an AsCuZn(0001) slab (space group P-3m1) (21.6 Å slab) was studied in HSE06, where its N(E) within ~0.2 eV of EF equals 0.331 states/eV per atom.
Within PBEsol, a free-standing 2D crystal of B2C8CuN8 is found to have a formation energy from the elements of 0.4 eV atom⁻¹.
Within MACE-MPA-0 (machine-learned potential), a zircon-type HfO4Si(110) slab (4.6 Å slab) is found to have a γ_surf of 1.2 J/m2.
Within r²SCAN, Cl replacing Te (5-fold site) in Sc3Te4 (space group Cmmm) (1 of 16 replaced) is found to have a N(E) within ~0.4 eV of EF of 0.450 states/eV per atom.
Bi replacing Sn in O6Pb3Sn (space group R-3) (1 of 4 replaced) was studied in PBEsol, where its substitution energy E_sub equals 2.2 eV.
Within PBEsol, Ge2H3In3SnSr3 (space group R3) is found to have a volume of 22 A^3/atom.
Within r²SCAN, In substituting for Bi in Ga3Bi (space group P4mm) (1 in 8) is found to have an a-axis length of 3.911 Å, a c-axis lattice parameter of 5.950 Å, a ⟨d⟩ from the doped site to its 8 NNs of 3.051 Å and a ΔV/V (per-atom volumes) of 0.711 %.
Within HSE12, Hf3PtS4Te4 (space group P2/m) is found to have a N(E) within ~0.4 eV of EF of 0.169 states/eV per atom.
AuPtW (space group P4/nmm) was studied in vdW-DF3-opt2 (remark: doubtful: it includes the strain energy of another functional's geometry), where its formation energy from the elements equals -0.1 eV atom⁻¹.
Within r²SCAN, the (100) surface of Sr8Ag (space group I4/mmm) (13.7 Å film) is found to have a γ_surf of 0.3 J/m2.
The (10-10) surface of Mg3Ru2PtSn3 (space group P-62m) (19.4 Å film) was studied in r²SCAN, where its γ_surf equals 1.2 J/m2.
Ge replacing Al in Ag2AlCa5 (space group Fmmm) (1 of 4 replaced) was studied in PBEsol, where its substitution energy E_sub equals -1.0 eV.
A neutral Al-on-Zr antisite in AlNZr2 (space group R-3m) (calculated in a cell of 52 atoms) was studied in v2-sregTM, where its N(E) within ~0.4 eV of EF equals 0.393 states/eV per atom.
Within optPBE-vdW, an ordered HgSe0.6Te0.4(010) slab (space group Imm2) (11.1 Å slab) (remark: doubtful: it includes the strain energy of another functional's geometry) is found to have a γ_surf of 0.3 J/m2.
Within r2SCAN+SOC, C7Mo2Si5 (space group R3m) (remark: doubtful: it includes the strain energy of another functional's geometry) is found to have a formation energy from the elements of -0.1 eV atom⁻¹.
Within r2SCAN+rVV10, SrCaNiZn (space group R3m) is found to have a formation energy from the elements of -0.1 eV atom⁻¹.
an Al2NP(010) slab (space group Cm) (5.2 Å slab) was studied in HISS, where its electron affinity equals 4.0 eV.
Within HSE12s+SOC, an ordered In0.8Al0.2P0.4Sb0.6(100) slab (space group C2) (14.6 Å slab) is found to have an electron affinity of 3.3 eV.
A neutral Ca self-interstitial in Ca2CoPt3Si4 (space group P-4m2) (30-atom supercell, elemental reference states) was studied in r2SCAN+rVV10, where its defect formation enthalpy ΔHf equals 3.2 eV.
a NiRu4Y5(101) slab (space group P4/mmm) (13.2 Å slab) was studied in LDA (remark: doubtful: it includes the strain energy of another functional's geometry), where its γ_surf equals 2.2 J/m2.
AlGeTa6 (space group Pm-3) was studied in PBEsol, where its N(E) within ~0.4 eV of EF equals 1.054 states/eV per atom.
The (110) surface of CrTiZrN3 (space group I4mm) (8.7 Å film) was studied in r2SCAN+rVV10 (remark: doubtful: it includes the strain energy of another functional's geometry), where its γ_surf equals 1.4 J/m2.
an AlI4Na(100) slab (space group I-4) (14.3 Å slab) was studied in PBEsol, where its γ_surf equals 0.0 J/m2.
a GeSmTi(100) slab (space group I4/mmm) (4.0 Å slab) was studied in r²SCAN (remark: doubtful: the cell isn't fully relaxed), where its γ_surf equals 1.2 J/m2.
Within HSE12s, As3Cs2Mo3 (space group P-6m2) is found to have a N(E) within ~0.4 eV of EF of 0.369 states/eV per atom.
Within LDA, the (010) surface of ZnTiN2 (space group Pna21) (13.0 Å film) (remark: doubtful: it includes the strain energy of another functional's geometry) is found to have a γ_surf of 1.9 J/m2.
Within HSE06, the (100) surface of LaCuAuGe2 (space group I-4m2) (6.4 Å film) (remark: doubtful: it includes the strain energy of another functional's geometry) is found to have a γ_surf of 1.3 J/m2.
Within PBEsol, the (100) surface of Ca2Pd3 (space group P4/mbm) (3.5 Å film) (remark: doubtful) is found to have a WF of 3.2 eV.
Within PBEsol, I replacing Te in SnTe2Y3 (space group Immm) (25% I-doped) is found to have a N(E) within ~0.4 eV of EF of 0.441 states/eV per atom.
Within HSE06, the (100) surface of RaPo3 (space group P4/mbm) (8.2 Å film) is found to have a calculated energy gap of 1.3 eV.
Within SG4, Ge5S2Se2Te (space group Cm) (remark: doubtful: it includes the strain energy of another functional's geometry) is found to have a formation energy from the elements of -0.2 eV atom⁻¹.
Within r²SCAN, ordered ZrHf2Se0.5S0.5 (space group Amm2) is found to have a N(E) within ~0.4 eV of EF of 0.564 states/eV per atom, a Hill shear modulus of 60.73 GPa, a Hill Young's modulus EH of 157.3 GPa, a mixing enthalpy with respect to Cmcm ZrHf2S and Cmcm ZrHf2Se of 2.910 meV atom⁻¹, a polycrystalline Poisson's ratio ν (Hill average) of 0.295 and a polycrystalline longitudinal sound velocity of 4.427 km s⁻¹.